crystal & symmetry & theory & computed bandgap energy [eV] \\
\hline
C$_{10}$H$_{12}$CuN$_6$S$_2$ & P2$_1$/c & HSE06 & 3.37 \\
Tl$_2$Mn$_2$SnS$_6$ & C2/m & HSE06 & 0.00 \\